Computed values

With r2SCAN meta-GGA, we obtain for Sr12Au6Al (Im-3) a shear elastic modulus of 7.9 GPa, a Young modulus of 21.1 GPa, a Poisson's ratio (μ) of 0.34, a D_calc of 5.48 g/cm^3, a bulk modulus −V(∂P/∂V) of 21.7 GPa and a universal anisotropy index A^U of 0.95. Calculations on Heusler Ni₂HfSn with r2SCAN meta-GGA yield a shear elastic modulus of 56.4 GPa, a Young modulus of 152 GPa, a Poisson's ratio (μ) of 0.35, a D_calc of 11.4 g/cm^3, a bulk modulus −V(∂P/∂V) of 170 GPa and a universal anisotropy index A^U of 1.3. In the lab, it shows a density of 11.35 g/cm³ (AlCu2Mn type, powder, X-ray density). With r2SCAN meta-GGA, we obtain for HfGa₇ (Fm3̄m, no. 225) a shear elastic modulus of 14.7 GPa, a Young modulus of 41.5 GPa, a Poisson's ratio (μ) of 0.42, a D_calc of 7.96 g/cm^3, a bulk modulus −V(∂P/∂V) of 81.9 GPa and a universal anisotropy index A^U of 0.93. With r2SCAN meta-GGA, we obtain for Ta2VFe3 (R-3m) a shear elastic modulus of 90.7 GPa, a Young modulus of 237 GPa, a Poisson's ratio (μ) of 0.31, a D_calc of 11.7 g/cm^3, a bulk modulus −V(∂P/∂V) of 206 GPa and a universal anisotropy index A^U of 0.44. With r2SCAN meta-GGA, we obtain for ScRh₆Ge₄ (P6̄m2, no. 187) a shear elastic modulus of 75.4 GPa, a Young modulus of 201 GPa, a Poisson's ratio (μ) of 0.33, a D_calc of 9.55 g/cm^3, a bulk modulus −V(∂P/∂V) of 201 GPa and a universal anisotropy index A^U of 0.18. With r2SCAN meta-GGA, we obtain for MgZrSe₂ (P6₃/mmc, no. 194) a shear elastic modulus of 55.3 GPa, a Young modulus of 138 GPa, a Poisson's ratio (μ) of 0.25, a D_calc of 5.60 g/cm^3, a bulk modulus −V(∂P/∂V) of 89.7 GPa and a universal anisotropy index A^U of 0.09. Calculations on Y2Ag5Zn5 (Pmmm) with r2SCAN meta-GGA yield a shear elastic modulus of 38.7 GPa, a Young modulus of 102 GPa, a Poisson's ratio (μ) of 0.32, a D_calc of 7.90 g/cm^3, a bulk modulus −V(∂P/∂V) of 94.4 GPa and a universal anisotropy index A^U of 0.15. With r2SCAN meta-GGA, we obtain for LiMo₂SbO₈ (C2/c, no. 15) a shear elastic modulus of 44.3 GPa, a Young modulus of 108 GPa, a Poisson's ratio (μ) of 0.22, a D_calc of 5.09 g/cm^3, a bulk modulus −V(∂P/∂V) of 65.3 GPa and a universal anisotropy index A^U of 0.16. With r2SCAN meta-GGA, we obtain for Hf₂NbPt (P4/mmm, no. 123) a shear elastic modulus of 51.1 GPa, a Young modulus of 139 GPa, a Poisson's ratio (μ) of 0.36, a D_calc of 14.2 g/cm^3, a bulk modulus −V(∂P/∂V) of 163 GPa and a universal anisotropy index A^U of 2.0. Calculations on LiVO₂(IO₃)₂ (P2₁/c, no. 14) with r2SCAN meta-GGA yield a shear elastic modulus of 33.2 GPa, a Young modulus of 80.1 GPa, a Poisson's ratio (μ) of 0.20, a D_calc of 4.67 g/cm^3, a bulk modulus −V(∂P/∂V) of 41.4 GPa and a universal anisotropy index A^U of 0.72. With r²SCAN+rVV10, we obtain for LaBi₃Te₆ (P2₁/m, no. 11) a shear elastic modulus of 13.8 GPa, a Young modulus of 36.2 GPa, a Poisson's ratio (μ) of 0.32, a D_calc of 7.14 g/cm^3, a bulk modulus −V(∂P/∂V) of 32.1 GPa and a universal anisotropy index A^U of 1.2. Calculations on TiNiRhCu (Pmmm, no. 47) with r2SCAN meta-GGA yield a shear elastic modulus of 97.0 GPa, a Young modulus of 252 GPa, a Poisson's ratio (μ) of 0.30, a D_calc of 9.00 g/cm^3, a bulk modulus −V(∂P/∂V) of 208 GPa and a universal anisotropy index A^U of 0.60.